First-principles data

Task: estimate the HSE06 result for NiV₅P₆O₂₄ [P1, #1].
Answer: calculated least direct gap 0.68 eV